Simulation summary

Compound; Symmetry; System; Method; Remark; Result
TlCuO2; P63/mmc; +1.5% biaxial strain in the (0001) plane; r²SCAN; -; strain normal to the (0001) plane -1.065 %
tetragonal FePb2TaO6; I4/m; -; GGA-PBEsol; "not the ground state; doubtful: the gap is so narrow that the bands may be inverted"; mean electron effective mass 0.87 electron masses
rhombohedral Fe6GaSi; R-3m; -; GGA-PBEsol; -; formation energy -0.26 eV per atom
rhombohedral Pb3Mg2Se5; R-3m; biaxially strained by +2% in the (11-20) plane; HSE; -; strain normal to the (11-20) plane -1.671 %
orthorhombic CoAu3In3Sn; Pmm2; ferromagnetic order; DFT-LDA; -; net magnetic moment 0.06 μB per atom
trigonal ordered NbWS3.5Se0.5; P3m1; -; r2SCAN+rVV10; -; density of states within about 0.4 eV of the Fermi level 0.359 states/eV per atom
triclinic SnAu2F8; P-1; -; r2SCAN+D3(BJ); doubtful; mean electron effective mass 3.76 electron masses
tetragonal HfMoN2; P4/mmm; at the lattice parameters of TiMoN2; GGA-PBEsol; -; "mean distance to the nearest neighbour 2.122 Å; mean distance from the Hf site to its 6 nearest neighbours 2.125 Å"
tetragonal Mn4FePtNi4; P4mm; biaxially strained by +1.6% in the (001) plane; GGA-PBEsol; -; volume 12.1 Å³ per atom
monoclinic Ca3Cd2Ge4; C2/m; -; SCAN; doubtful: it includes the strain energy of another functional's geometry; formation energy -0.52 eV per atom
tetragonal ErAuAg; I4mm; -; r²SCAN; -; volume 20.7 Å³ per atom
rhombohedral BiGaCl6; R-3; -; HSE; -; volume 25.5 Å³ per atom